First-principles data

Within r²SCAN+rVV10, a substitutionally disordered alloy of V2O4.875Te0.125 in Pmmn, orthorhombic (remark: The cell didn't keep the structure that is given, since its atoms moved up to 2.7 Å from their sites, so its values are those of a distorted form) is found to have an enthalpy of mixing of -5.1 meV atom⁻¹, an interaction parameter Ω of -0.295 eV per shared site, a calculated density of 3.71 g/cm3 and a volume in excess of the Vegard's law prediction of -1.4 %.
A substitutionally disordered alloy of Al3.5Ru0.5C3 in R-3m, rhombohedral was studied in r2SCAN, where its enthalpy of mixing equals 116.5 meV atom⁻¹, its interaction parameter Ω equals 1.865 eV per shared site, its net spin moment ms equals 0.03 Bohr magnetons per atom, its calculated density equals 3.71 g/cm3 and its volume in excess of the Vegard's law prediction equals 0.8 %.
A substitutionally disordered alloy of CaxSr1−xO (x = 0.754) in Fm-3m, cubic was studied in r2SCAN, where its enthalpy of mixing equals 25.1 meV atom⁻¹, its interaction parameter Ω equals 0.270 eV per shared site, its calculated density equals 3.85 g/cm3 and its volume in excess of the Vegard's law prediction equals 0.4 %.
A substitutionally disordered alloy of CuWxMo1−xO4 (x = 0.25) in P-1, triclinic was studied in r2SCAN, where its enthalpy of mixing equals 0.2 meV atom⁻¹, its interaction parameter Ω equals 0.007 eV per shared site, its net spin moment ms equals 0.00 Bohr magnetons per atom, its calculated density equals 6.10 g/cm3 and its volume in excess of the Vegard's law prediction equals 0.0 %.